DFT results

At the r2SCAN on HSE06 geometries level, a C(O) center in alpha-aluminum(III) oxide (charge 0, spin 1, about C2 symmetry, nucleus: O with 4 Al at 1.85 to 1.98 Å, 2.8 Å from the atom with the most spin, mean of 2 alike) shows a ¹⁷O NQCC of 2.24 MHz and a N↑ − N↓ in the atom's Voronoi cell of 0.035 electrons.